DFT results

[hybrid DFT (HSE06)] monoclinic HfO₂, O-site vacancy adjacent to Si on the Hf site, 3-coordinate O site, mean O–Hf bond length 2.08 Å, spin-only moments 0 μB (charge -2) and 1 μB (charge -3), charge -2 in a higher-lying local minimum (remark: it has rearranged away from the named sites; one charge is never the lowest (negative U); from an extrapolated curve; such values missed their lab check): energy released on relaxing charge state -3 from the equilibrium geometry of charge state -2 to its own = 1.53 eV, S_HR in charge state -3, from the geometry of charge state -2 = 43
[DD-r2SCAN] beta-Ga2O3 (space group C2/m), Be on Ga's site next to a vacancy of O, on the Ga site with 6 O neighbours at a mean 2.00 Å and the O site with 3 Ga neighbours at a mean 1.87 Å, net spin 1 μB at charge 0 and 0 μB at charge -1, in a metastable form at charge 0 (remark: one charge is never the lowest (negative U); such values missed their lab check): energy released on relaxing charge state 0 from the equilibrium geometry of charge state -1 to its own = 1.37 eV, S_HR in charge state 0, from the geometry of charge state -1 = 43, effective phonon energy ħΩ in charge state 0, along the 0/-1 configuration coordinate = 27 meV, energy released on relaxing charge state -1 from the equilibrium geometry of charge state 0 to its own = 1.52 eV, S_HR in charge state -1, from the geometry of charge state 0 = 39, effective phonon energy ħΩ in charge state -1, along the 0/-1 configuration coordinate = 34 meV